Crystal  Symmetry  System  Theory  Elastic Debye temperature [K]
AgAsSc2Se2  I-4m2, no. 119  -  DFT (PBEsol)  137.2
AlPt4Ti  Cmmm, no. 65  -  DFT (PBEsol)  284.3
BCuHgS4Zn  I-4, no. 82  -  DFT (PBEsol)  334.7
Al2Na2SSe2Te  C2, no. 5  -  DFT (PBEsol)  181.8
ClLuO4Sb2  P4/mmm, no. 123  -  DFT (PBEsol)  351.6
AsMg2Na2Sb  P4mm, no. 99  1:1 superlattice  PET-OMat-S (machine-learned potential)  263.1
Ga5InPSb5  Pmm2, no. 25  -  PET-OMat-S (machine-learned potential)  244.8
SSe2TeZn4  Amm2, no. 38  -  PET-OMat-S+D3(BJ) (machine-learned potential)  259.8
Li2S5Sr2Th  C2/m, no. 12  -  DFT (PBEsol)  305.1
CaMgSe2  R-3m, no. 166  -  DFT (LDA)  357.3
Li5PTe  P4/mmm  -  DFT (PBEsol)  421.4
PdPtTiZn  I-4m2, no. 119  -  DFT (PBEsol)  336.8
C4Ca3Co  C2/m, no. 12  -  DFT (PBEsol)  442.4
Cs2ZnCl4  I4/mmm  -  DFT (PBEsol)  158.0
AlW2  P-3m1, no. 164  -  hybrid DFT (HSE06)  377.2
Al2AsIn2PSb2  C2, no. 5  -  PET-OMAD-S (machine-learned potential)  259.6
Al9In3Ru4  P2/m, no. 10  -  PET-OMAD-S (machine-learned potential)  420.2
HgMg2S5Zn2  R3m, no. 160  -  DFT (PBEsol)  272.7
AlLu2Pt2  Immm, no. 71  -  DFT (PBEsol)  235.9
AlCdZr2  P4/mmm, no. 123  -  DFT (r2SCAN)  327.0
PbPt2SiTi2  R3m, no. 160  -  DFT (PBEsol)  294.4
LaV2CoIr  Cmcm  -  DFT (PBEsol)  297.1
AgCdI3  C2/m  -  DFT (r2SCAN)  98.39
YIrH6  R-3m  -  rVV10  407.2